{"formula": "Y₂ScInN₄", "sg": "I4/mmm", "case": "(100)-oriented surface, d_slab = 9.5 Å", "xc": "DFT-PBE", "E_surf [J m-2]": 0.85}
{"formula": "Ta2O5", "sg": "Cmmm", "case": "(010) surface, 13.1 Å film", "xc": "DFT-PBEsol", "ionisation energy [eV]": 5.66}
{"formula": "AgAu2", "sg": "Immm", "case": "(010) surface, 10.2 Å film", "xc": "EAM (force field)", "E_surf [J m-2]": 1.03}
{"formula": "Mg₂Cd₂HgSSe₄", "sg": "Pm", "xc": "DFT-r2SCAN", "calculated electronic band gap [eV]": 0.94}
{"formula": "monteponite (CdO)", "case": "(001)-oriented surface, d_slab = 11.8 Å", "xc": "DFT-PBE", "remark": "doubtful: it includes the strain energy of another functional's geometry", "E_surf [J m-2]": 0.45, "experiment": "CdO (Fm-3m): mean surface energy 0.5 J/m² (rough surface enthalpy from heat of dissolution of powder, heat of solution calorimetry)"}
{"formula": "HfO₂", "sg": "Pca2₁", "case": "(100)-oriented surface, d_slab = 10.5 Å", "xc": "DFT-PBEsol", "average distance from each atom to its closest neighbor [angstrom]": 2.008, "vertical distance between the film's topmost and bottommost nuclei [angstrom]": 9.560, "minimum nearest-neighbour distance [angstrom]": 1.917}
{"formula": "CoAg", "sg": "P-6m2", "case": "(11-20) surface, 4.1 Å film", "xc": "CHGNet 0.3.0 (machine-learned potential)", "E_surf [J m-2]": 0.91}
{"formula": "PtCuAl₄", "sg": "I422", "case": "Sn dopant on an Al site, site fraction 1/16", "xc": "DFT (LDA)", "unit-cell edge length a [angstrom]": 6.083, "lattice constant c [angstrom]": 4.948, "average distance from the dopant site to its 15 nearest neighbors [angstrom]": 3.024, "per-atom volume change ΔV/V0 [%]": 1.928}
{"formula": "Co₄HfZrSi₄", "sg": "C2/m", "case": "(010)-oriented surface, d_slab = 7.4 Å", "xc": "DFT-PBEsol", "E_surf [J m-2]": 2.89}
{"formula": "Mo₆PtAl", "sg": "Pm3̄", "case": "neutral Pt-on-Al antisite, 32-atom supercell, referenced to the pure elements", "xc": "PET-MAD-S 1.6 (machine-learned potential)", "defect formation enthalpy ΔHf [eV]": 1.20}
{"formula": "Mg2VBr6", "sg": "P-31m", "xc": "DFT-PBEsol", "unit-cell edge length a [angstrom]": 6.549, "lattice constant c [angstrom]": 5.926}
{"formula": "PtNiGeSi", "sg": "Pmn2₁", "case": "(010)-oriented surface, d_slab = 10.8 Å", "xc": "DFT-PBE", "N(EF) [states/eV per atom]": 0.348}